{"compound": "O-vacancy defect close to the Al₂O₃ (amorphous)/ZnO(11-20) heterointerface", "system": "at a depth of 3.1 Å in amorphous Al₂O₃ from interface 1, 4-fold coordinated by Al", "method": "HISS", "remark": "one site in one model; shallow levels aren't counted; a lower structure may be missing", "equilibrium defect charge state across the full band gap of ZnO [e]": 2}